Computed values

Formula & Case & Method & Remark & Result \\
\hline
Si(100)-(2×1)-H phase with all dimers doubly occupied as H–Si–Si–H & band of the antisymmetric C-H stretch of CH2 bonded to C and N (one mode per cell) at the reacting site after the step Si-H* + Hf(NEtMe)4 → Si-Hf(NEtMe)3* + HNEtMe, slab model with a cell area of 1.2 nm² & PBEsol & not checked against measurements; the product may have lower forms & IR intensity per cell with the field normal to the surface 4.2 km/mol \\
α-cristobalite SiO2(101) with 4.9 single silanols per nm² & band of the Si-O stretch of OH bonded to Si (mixed with the bend of OH bonded to Si; motion of the slab's own bonds; 3 modes per cell) at the reacting site before the step Hf-O-H* + HfCl4 → Hf-O-HfCl3* + HCl (earlier: HfCl4 binds at O-H and loses Cl as HCl, then H2O replaces the grafted group's Cl with OH, releasing HCl (three times)), 1.6 nm² cell & PBEsol & not checked against measurements & IR intensity per cell with the field normal to the surface 140 km/mol \\
hydroxylated monoclinic HfO2(-111), with 2.3 terminal OH and 2.3 bridging OH per nm² & band of the O-H stretch of OH bonded to Hf (2 modes per cell) at the reacting site before the step Mo(CO)6 → Mo(CO)5* + CO, 1.3 nm² cell & PBEsol & not checked against measurements; rough, from few k-points & in-plane infrared intensity I$_{x}$ + I$_{y}$ per cell 21 km/mol \\
hydroxylated α-Al$_{2}$O$_{3}$(0001) slab bearing 15.3 bridging OH per square nanometer of surface & band of the Si-O stretch of O bonded to two Al and Si (mixed with the skeletal bend at Si bonded to three C and O; one mode per cell) at the reacting site after the step O-H* + SiMe3(NMe2) → O-SiMe3* + HNMe2, slab model with a cell area of 1.4 nm² & rev-vdW-DF2 & not checked against measurements; the product may have lower forms & IR intensity per cell with the field normal to the surface 160 km/mol \\
β-Si3N4(0001) with 6.0 NH2 and 6.0 NH per nm² & band of the antisymmetric Si-N stretch of N bonded to two C and Si (one mode per cell) at the reacting site after the step N-H* + SiMe2(NMe2)2 → N-SiMe(NMe2)2* + CH4, 1.5 nm² cell & r2SCAN+rVV10 & not checked against measurements; the product may have lower forms & IR intensity per cell with the field normal to the surface 0.4 km/mol \\
uncovered (0001) face of ruthenium & band of the antisymmetric C-H stretch of CH3 bonded to C (2 modes per cell) at the reacting site before the step Et* + H* → C2H6 (earlier: C2H6 dissociates at a bond to H), slab model with a cell area of 1.0 nm² & rev-vdW-DF2 & not checked against measurements & IR intensity per cell with the field normal to the surface 3.7 km/mol \\
Ge(100)-(2×1)-H phase with all dimers doubly occupied as H–Ge–Ge–H & band of the umbrella of CH3 bonded to N (6 modes per cell) at the reacting site after the step Ge-H* + Hf(NMe2)4 → Ge-Hf(NMe2)3* + HNMe2, slab model with a cell area of 1.3 nm² & r2SCAN+rVV10 & not checked against measurements; this method's intensities are noisy on Si and Ge, and weak ones by twofold or more; the product may have lower forms & IR intensity per cell with the field normal to the surface 7.8 km/mol \\
H-passivated diamond(111) with a single H on each top-layer C & band of the C-H stretch of CH bonded to three C (3 modes per cell) at the reacting site after the step C-H* + SiMe3(NMe2) → C-SiMe3* + HNMe2, slab model with a cell area of 0.9 nm² & PBEsol & not checked against measurements; the product may have lower forms & IR intensity per cell with the field normal to the surface 5.0 km/mol \\